Computed values

Q: What does r2SCAN give for melt-quenched amorphous Fe73Si17Nb10 (remark: a learned potential made the glass)?
A: The ρ is 7.279 g cm⁻³, the average number of nearest neighbors per atom is 12.535, the average bond distance is 2.614 Å and the formation energy E_f is -0.036 eV atom⁻¹.